crystal & system & method & remark & result \\
\hline
MoF$_6$ on clean Ti(0001) & associative (non-dissociative) adsorption at 0.84 nm⁻² & r2SCAN+rVV10 & the slab's magnetism is unchecked; the slab's magnetism is probably much exaggerated; at best metastable, as a reacted form is lower in r2SCAN+rVV10; a bond of the surface opens & ΔΦ 0.91 eV; modulus of the adsorbate's Hirshfeld-projected spin magnetic moment 3.19 μB \\
Cu(hfac)2 adsorbed on Al-terminated θ-CuAl2(001) precovered with 1.1 hfac per nm² & 1.83 nm² cell, hfac: hexafluoroacetylacetonate & rev-vdW-DF2 & the surface itself rearranges; the layer rearranges into a higher form than its reference, and a lower one may exist & Δφ on adsorption 0.35 eV; highest-frequency harmonic mode of the adsorbate 3122 cm^-1 \\
C$_2$H$_2$ adsorbed on Ru(0001)-(2×2)-O with 0.25 ML O in hcp hollows & associative (non-dissociative) adsorption at 0.99 nm⁻² & r2SCAN+rVV10 & - & ΔΦ -0.32 eV \\
Si$_2$H$_6$ adsorbed on the clean NiSi(010) surface, indexed in the Pnma setting with b shortest & associative (non-dissociative) adsorption at 0.89 nm⁻² & r2SCAN+rVV10 & the thin slab distorts; the surface is metastable, as it has a lower form; at best metastable, as a reacted form is lower in r2SCAN+rVV10 & ΔΦ -0.17 eV \\
CHCCC(ads) on Al$_3$Ta(110) with Al termination & - & rev-vdW-DF2 & - & adsorption-induced work function shift Δφ for a surface area of 1.4 nm² per adsorbate 0.11 eV; highest-frequency harmonic mode of the adsorbate 3019 cm^-1 \\
Al(acac)I adsorbed on Al/Sc-terminated Al3Sc(111) & acac: acetylacetonate & rev-vdW-DF2 & some starts fell apart, so it may be short-lived & adsorption-induced work function shift Δφ for a surface area of 1.16 nm² per adsorbate -0.51 eV; highest-frequency harmonic mode of the adsorbate 3069 cm^-1 \\
Ti(CH3CH(CH3)O)4 adsorbed on Al-terminated Al3Ti(110) precovered with 5.9 CH3 per nm² & supercell area of 1.87 nm² & rev-vdW-DF2 & an adsorbed state may be short-lived & Δφ on adsorption -0.17 eV; highest-frequency harmonic mode of the adsorbate 3027 cm^-1 \\
Si2H6 adsorbed on bare C54-TiSi2(001) & coverage 0.64 per nm², intact & r2SCAN+rVV10 & partly dissociated, with a bond stretched by over 18%; the thin slab distorts; the surface is metastable, as it has a lower form; at best metastable, as a reacted form is lower in r2SCAN+rVV10 & ΔΦ 0.25 eV \\
Si$_2$H$_6$ on clean Ni(111) & associative (non-dissociative) adsorption at 1.20 nm⁻² & r2SCAN+rVV10 & partly dissociated, with a bond stretched by over 18%; at best metastable, as a reacted form is lower in r2SCAN+rVV10 & ΔΦ -0.64 eV; modulus of the adsorbate's Hirshfeld-projected spin magnetic moment 0.09 μB \\
AlMe2Cl adsorbed on bare Mo(110) & coverage 0.89 per nm², intact & r2SCAN+rVV10 & at best metastable, as a reacted form is lower in r2SCAN+rVV10 & ΔΦ -0.50 eV \\
CH$_4$ on clean Al(111) & associative (non-dissociative) adsorption at 0.91 nm⁻² & r2SCAN+rVV10 & - & ΔΦ -0.05 eV \\
Ni(cyclo[CCHCHCHCH])(CH2CHCH2) adsorbed on Al/Ni-terminated NiAl(110) precovered with 12.8 Al per nm² & supercell area of 0.94 nm² & rev-vdW-DF2 & the surface itself rearranges; an adsorbed state may be short-lived & Δφ on adsorption -0.48 eV; highest-frequency harmonic mode of the adsorbate 3126 cm^-1 \\
H atom adsorbed on the Si/Ti-terminated (0001) surface of Ti$_5$Si$_3$ & - & rev-vdW-DF2 & the program warned about an electronic state & adsorption-induced work function shift Δφ for a surface area of 1.44 nm² per adsorbate -0.02 eV; highest-frequency harmonic mode of the adsorbate 1125 cm^-1 \\